Zr2Sn2S5Se3 in P3m1, P_{S} center (site 4 of 5), 1 in every 20 substituted | LDA (remark: doubtful: it includes the strain energy of another functional's geometry) | energy of substitution: 2.70 eV
Ta3TiV2C6 in P3m1, Si substituting for C (site 2 of 6), 1 in 24 | PBEsol | energy of substitution: 3.61 eV